Task: estimate the r²SCAN result for a (001)-oriented surface of ziesite (Cu2V2O7) (Cu-terminated, with O beneath).
Answer: outer atoms move out from slab middle (Cu) -0.89 Å

Task: estimate the r2SCAN with HSE06 band edges result for a native Hf interstitial in ordered Hf0.75Zr0.25O2 (P1, No. 1) (remark: further charges may be stable).
Answer: zero phonon line (hole capture at charge +3) 4.02 eV, relaxation energy (hole capture at charge +3) 1.15 eV, mean phonon energy (hole capture at charge +3) 65 meV, lower bound on the Huang Rhys factor (hole capture at charge +3) 17.7, classical barrier to nonradiative capture (hole capture at charge +3) 1.80 eV and emission peak if radiative (hole capture at charge +3) 2.88 eV

Q: What does r2SCAN with HSE06 band edges give for Ti on the Al site in alpha-quartz-type AlPO4?
A: The unpaired electrons (charge +1) is 0.00, the unpaired electrons (charge 0) is 1, the unpaired electrons (charge -1) is 0.00 and the unpaired electrons (charge -2) is 1.

Q: What does r²SCAN give for a (001)-oriented surface of Rb2UO2Cl4·2H2O (P-1, No. 2) (terminated by H (out of ClH), with OH, Cl (out of ClH) and Rb beneath, from the bulk band edges)?
A: The ionization potential is 7.8 eV.

Task: estimate the r2SCAN with HSE06 band edges result for a Bi-site vacancy in Ba2Bi2O7 (Imma, No. 74) (site 4d at 0.25 0.25 0.75) (remark: further charges may be stable).
Answer: unpaired electrons (charge +3) 0.00, unpaired electrons (charge +2) 3 and unpaired electrons (charge +1) 2

Task: estimate the r2SCAN+rVV10 with HSE06 band edges result for Se on Cl's site in WO2Cl2 (Pmc21) (in equilibrium with the phases into which the crystal would decompose) (remark: further charges may be stable).
Answer: formation energy with Fermi level at valence band top (charge +3) -3.04 eV, formation energy with Fermi level at valence band top (charge +2) -1.89 eV, formation energy with Fermi level at valence band top (charge +1) -0.60 eV, formation energy with Fermi level at valence band top (charge 0) 1.49 eV and formation energy with Fermi level at valence band top (charge -1) 3.76 eV

Task: estimate the HSE result for Zr on Zn's site in wurtzite ZnO (P63mc) (remark: further charges may be stable).
Answer: transition level above valence band (+2/+1) 2.40 eV, transition level below conduction band (+2/+1) 0.13 eV and transition level below conduction band (+1/0) 0.03 eV

Task: estimate the r²SCAN result for a (112)-oriented surface of V2W5 (C2/m, No. 12) (V2W5-terminated, with V2W5 beneath).
Answer: outer atoms move out from slab middle (W) -0.05 Å and outer atoms move out from slab middle (V) -0.09 Å